| compound | space group | system | method | remark | result |
|---|---|---|---|---|---|
| BaSrSiO4 | P21/m | neutral Sr interstitial, 56-atom supercell | HSE06 hybrid DFT | - | calculated largest gap near E_F 5.658 eV; calculated E_gap (HOMO-LUMO) 0.393 eV |
| V3Mo5N8 | P-3m1 | - | r2SCAN+SOC | - | average DOS within approximately ±0.4 eV of the Fermi level 0.476 states/eV per atom |
| PdAg3 | Pmmn | neutral Pd-on-Ag antisite (site 2 of 2), 32-atom cell | HSE06 hybrid DFT | - | average DOS within approximately ±0.4 eV of the Fermi level 0.213 states/eV per atom |
| In2Al5GeSb6 | P1 | close pair | HSE06 hybrid DFT | doubtful: it includes the strain energy of another functional's geometry | pair binding energy (negative = bound) 0.089 eV |
| Ti3Zn2O | P4132 | Cu substituting for Zn, 1 in 8 | r2SCAN meta-GGA | - | average DOS within approximately ±0.4 eV of the Fermi level 0.829 states/eV per atom |
| Mg3MnO4 | Cmmm | Fe-for-Mn substitution, 1 out of 8 | r2SCAN meta-GGA | - | calculated largest gap near E_F 1.234 eV; calculated E_gap (HOMO-LUMO) 1.234 eV |
| CsYMnBr6 | P312 | - | HISS | doubtful | hole conductivity effective mass (directional harmonic mean) 3.487 m₀ |
| ScSbO4(001) | P21/c | 7.9 Å thick | HSE06 hybrid DFT | - | calculated E_g^dir 3.831 eV |
| aluminum antimonide | - | Hf-for-Al substitution, 1 out of 27 | HSE06 hybrid DFT | doubtful: it includes the strain energy of another functional's geometry | substitution energy E_sub 1.71 eV |
| InSe | Pmmn | Pb substituting for In (6-fold site), 1 in 12 | r2SCAN+rVV10 | - | average DOS within approximately ±0.4 eV of the Fermi level 0.148 states/eV per atom |
| InNiO3 | R3c | (11-20) surface, 5.2 Å film | PBEsol+U | doubtful: it includes the strain energy of another functional's geometry | surface energy per unit area 1.09 J/m2 |
| Y2Ni4AlSi3 | P-4m2 | neutral Al-on-Si antisite defect (4-fold site), 30-atom supercell | r2SCAN+SOC | - | average DOS within approximately ±0.4 eV of the Fermi level 0.604 states/eV per atom |